Simulation summary

DFT (PBEsol) run on CdHgSSe in Pmn2₁, (100) facet, 8.5 Å thick film finished: electron affinity = 4.5 eV
HISS+SOC run on B3PAsSb in Cm, (010) surface, 8.5 Å film finished: electron affinity = 4.4 eV
r2SCAN+rVV10 run on SnSSe in C2/c, 2D slab, number of layers: 3 finished: electron affinity = 5.2 eV
DFT (r2SCAN) run on Tl2GeF6 in Fm-3m, (110) surface, 9.0 Å film finished: electron affinity = 2.8 eV